[r2SCAN meta-GGA] Cd7STe6 [No. 160]: unit-cell parameter a = 4.570 Å, length of lattice vector c = 78.37 Å
[r2SCAN meta-GGA] Sc4PdIn3(110) surface [No. 123], 4.6-Å-thick slab: average nearest-neighbor distance = 2.908 Å, height difference between the highest and lowest nuclei in the film = 2.419 Å, shortest interatomic contact = 2.623 Å
[r2SCAN meta-GGA] Pd5CuAl6 [No. 10], neutral antisite Pd on the Al sublattice (8-fold site), 24-atom supercell: electronic density of states near the Fermi level (within about 0.4 eV) = 0.287 states/eV per atom
[GFN1-xTB (tight binding)] rhombohedral molybdenum disulphide, As-for-S substitution (site 1 of 2), 5.56% As doping (remark: doubtful: it relaxed to a cell whose proportions differ from the given one's by over 8%): calculated largest gap near EF = 1.014 eV, calculated energy gap between occupied and unoccupied states = 0.000 eV